Q: What does DFT (PBE) give for PdPt (No. 141) (strained +2.4% in shear between [001] and [110])?
A: The density of states N(E) averaged over approximately E_F ± 0.2 eV is 1.988 states/eV per atom, the avg. Fermi velocity v_F is 2.631 10⁵ m/s, the strain-induced change in total energy is 1.869 meV per atom and the shear stress component is 1.725 GPa.

Q: What does TPSS give for NbCd (Pmma)?
A: The density of states N(E) averaged over approximately E_F ± 0.2 eV is 0.793 states/eV per atom and the avg. Fermi velocity v_F is 3.620 10⁵ m/s.

Q: What does DFT (PBEsol) give for ordered NiSi₀.₂₅Ge₀.₇₅ (No. 6)?
A: The density of states N(E) averaged over approximately E_F ± 0.2 eV is 0.292 states/eV per atom.

Task: estimate the DFT (PBE) result for CuGe₂ (No. 139).
Answer: density of states N(E) averaged over approximately E_F ± 0.2 eV 0.402 states/eV per atom and avg. Fermi velocity v_F 9.596 10⁵ m/s

Q: What does vdW-DF2 give for TiSn₂N₂O (No. 139)?
A: The density of states N(E) averaged over approximately E_F ± 0.2 eV is 0.342 states/eV per atom.

Q: What does DFT (PBE) give for RuCo₇ (No. 229)?
A: The density of states N(E) averaged over approximately E_F ± 0.2 eV is 1.387 states/eV per atom, the spin polarization near the Fermi level is -75.90 % and the maximum spin magnetic moment on a single atom is 1.873 μB.

Task: estimate the rev-vdW-DF2 result for TaFeS₄ (No. 187) (+3% (0001) biaxial strain).
Answer: density of states N(E) averaged over approximately E_F ± 0.2 eV 0.700 states/eV per atom, spin polarization near the Fermi level -18.78 %, maximum spin magnetic moment on a single atom 1.576 μB, strain-induced change in total energy 19.46 meV per atom and mean in-plane stress (negative in compression) 5.682 GPa

Q: What does DFT (PBEsol) give for PbNaSi (No. 194) (at the lattice parameters of InPbSi) (remark: doubtful)?
A: The density of states N(E) averaged over approximately E_F ± 0.2 eV is 0.457 states/eV per atom.